clean W(110), reaction Mo(C6H6)2 → C12H11Mo* + H* (by C-H scission) at a full inhibitor layer of acetic acid (bound by AcOH → C2H3O2* + ½ H2; 7.4 per nm²), less one molecule per cell,, 1.48 nm² of surface per supercell
functional: r²SCAN+rVV10
remark: a spectator ligand has slipped on or left its metal
reacting C···H separation at the transition state: 2.03 angstrom
reacting H···W separation at the transition state: 1.88 angstrom
reacting C···W separation at the transition state: 3.50 angstrom